Calculated properties

At the r2SCAN+U+rVV10 level, rhombohedral VCoKO4 (R-3, rhombohedral) shows a volume of 15.0 Å³ per atom.

According to r2SCAN+U, monoclinic vanadium dioxide (P21/c, monoclinic) has a calculated band gap of 0.54 eV. As measured, it has a band gap of 0.7 eV (300 K).

At the r2SCAN level, hexagonal RuHfSi (P-62m, hexagonal) shows a magnetic moment of 0.00 μB per atom.

According to r2SCAN, tetragonal Ni4YB4 (P42/n, tetragonal) has a volume of 10.4 Å³ per atom.

According to r2SCAN+U+rVV10, monoclinic Mn(HCO2)2 (P21/c, monoclinic) has a formation energy of -1.22 eV per atom.

At the r2SCAN level, YZnPb (P63mc) shows a density of 8.50 g/cm³, a cohesive energy of 3.22 eV/atom and a states at Fermi level of 0.524 per eV per atom.

According to r2SCAN+rVV10, monoclinic CdMg2Sb2 (Cm, monoclinic) has a bulk modulus of 48 GPa.

According to r2SCAN, tetragonal KTcO5P (P4122, tetragonal) has a density of 3.61 g/cm³, an energy above competing phases of 22 meV/atom and a cohesive energy of 5.26 eV/atom.